Calculated properties

Task: estimate the mBEEF result for VRb₂Cl₃F (Immm, no. 71) (remark: not the ground state; doubtful: it includes the strain energy of another functional's geometry).
Answer: enthalpy of formation -2.30 eV atom⁻¹